SrLaRu₂Pb₂ (space group No. 99)
functional: AM05+SOC
remark: doubtful: the average over energy may be far from the value at the Fermi level itself, and can even change the other way
density of states within about 0.2 eV of the Fermi level: 0.817 states/eV per atom

Fe₅Ga (space group No. 12), non-spin-polarized
functional: MS0
density of states within about 0.2 eV of the Fermi level: 1.243 states/eV per atom

hexagonal ZrO (space group No. 189), (0001)-plane biaxial strain: +1.5%, cell clamped out of plane
functional: BLYP
density of states within about 0.2 eV of the Fermi level: 0.080 states/eV per atom
energy relative to the unstrained cell: 7.463 meV/atom
mean in-plane stress, positive in tension: 5.613 GPa

MgZr₃Ir₂NiIn₂ (space group No. 38)
functional: mBEEF
density of states within about 0.2 eV of the Fermi level: 0.597 states/eV per atom

Nb₃W₃Ga₂ (space group No. 155), (112̄0)-plane biaxial strain: +1.5%, cell clamped out of plane
functional: rSCAN
density of states within about 0.2 eV of the Fermi level: 0.978 states/eV per atom

Cu2SnGeO6 (space group Pmm2), -1% biaxial strain in the (001) plane
functional: rev-vdW-DF2
density of states within about 0.2 eV of the Fermi level: 0.476 states/eV per atom
energy relative to the unstrained cell: 1.675 meV/atom
mean in-plane stress, positive in tension: -1.849 GPa

TaW₂B₄ (space group No. 71), shear strain of +2.25% between the [100] and [010] directions
functional: LDA
density of states within about 0.2 eV of the Fermi level: 0.299 states/eV per atom
energy relative to the unstrained cell: 4.202 meV/atom
shear stress: 6.262 GPa

CrIrTe (space group No. 63), at a pressure of 4 GPa
functional: rVV10
density of states within about 0.2 eV of the Fermi level: 0.443 states/eV per atom
shear modulus (Hill average): 63.33 GPa
Young's modulus (Hill average): 154.2 GPa
Poisson's ratio (Hill average): 0.218